First-principles data

## LiBa2CuAs2 [P-6m2]
PBEsol results
lowest optical-branch frequency at the BZ center (negative for an imaginary mode): 66.88 cm^-1